First-principles data

ordered GaP0.5As0.25Sb0.25(11-20) surface (R3m), 10.2-Å-thick slab by r²SCAN+D3(BJ) -> IP 5.06 eV
InN3ScY (I4mm) by revTPSS (remark: doubtful: it includes the strain energy of another functional's geometry) -> ΔH_f -1.16 eV per atom
Hf2NbO8Ti (C2/m) by PBEsol+U -> magnetic moment 0.08 μB per atom
CrSi2-type Ge2Ta(0001) surface, 11.2-Å-thick slab by rev-vdW-DF2 (remark: doubtful: it includes the strain energy of another functional's geometry) -> surface energy σ 1.97 J/m^2
NiPt(11-20) surface (P-6m2), 5.4-Å-thick slab by PBE -> average distance from each atom to its closest neighbor 2.494 Å, film thickness (nucleus to nucleus) 4.038 Å, minimum interatomic distance 2.443 Å
Fe3Ge (P63/mmc), (0001) surface, 8.1 Å film by LDA -> E_vac − E_F 5.12 eV
Ga3AlInAsSb4 (Cm) by r2SCAN -> average bond length from Al to its 4 closest atoms 2.604 Å, average bond length from In to its 4 closest atoms 2.796 Å
ordered TiNCl0.5Br0.5, point defect Br_{Cl}⁰ in a sheet, supercell of 24 atoms by HSE06 (remark: doubtful) -> EA 5.28 eV
ordered W0.2Mo0.8(100) surface (C2/m), 6.5-Å-thick slab by PBE -> E_vac − E_F 4.16 eV
ordered Sn0.5Ge0.5(010) surface (Imm2), H-terminated 14.4 Å slab by PBE -> E_vac − E_F 4.47 eV
Au5Sn (R32), neutral Sn vacancy, 24-atom cell, Sn-rich by PBEsol (remark: doubtful) -> formation energy E_f 1.36 eV
HfNi2Si2(100) surface (I4/mmm), 5.6-Å-thick slab by PBE -> surface energy σ 2.21 J/m^2
MoTa (Cmmm) by PBEsol -> length of lattice vector a 3.199 Å, unit-cell parameter b 4.610 Å, unit-cell edge length c 4.437 Å
pyrite-type RhSe2 (Pa-3), point defect Sb_{Se}, Sb doping level: 12.5% by PBEsol -> near-Fermi-level density of states (DOS, window half-width ≈ 0.4 eV) 0.565 states/eV per atom
PtPdSe3S (P21), N substituting for S, 1 in 4 by rev-vdW-DF2 -> length of lattice vector a 5.710 Å, unit-cell parameter b 7.472 Å, unit-cell edge length c 5.767 Å, average distance from the dopant site to its 3 nearest neighbors 2.052 Å, relative change in volume per atom -5.460 %
MoSeTe (R3m), 2D form, layer number N = 1 by LDA (remark: doubtful) -> IP 5.61 eV
ordered Ga0.2Al0.8P0.8As0.2(11-20) surface (R3m), 3.9-Å-thick slab by PBEsol -> IP 5.88 eV
chalcopyrite AgGaS2(110) surface, 18.0-Å-thick slab by PBEsol -> IP 5.87 eV
N2NbV (P-6m2) by PBEsol -> near-Fermi-level density of states (DOS, window half-width ≈ 0.4 eV) 0.176 states/eV per atom
Al3PAs2 (Cm), neutral As vacancy (site 3 of 4), 36-atom cell by PBE+D3 -> calculated widest band gap in the vicinity of the Fermi level 0.585 eV, calculated HOMO-LUMO energy gap ΔE_HL 0.037 eV
D019 Mg3Sn by PBEsol (remark: without LO-TO splitting) -> highest-frequency Γ mode without LO–TO splitting 253 cm⁻¹
BiGeSbSe4 (R3m), 2D form, layer number N = 1 by MACE-MPA-0 (machine-learned potential) (remark: doubtful: it includes the strain energy of another functional's geometry) -> ΔH_f -0.28 eV per atom
Mg3ZnCdO5 (P2/m) by PBE -> electron effective mass 0.26 m₀
alpha-Si3N4 (P31c), Sb substituting for Si (site 2 of 2), 1 in 12 by WC (remark: doubtful: it includes the strain energy of another functional's geometry) -> substitution energy E_sub 7.09 eV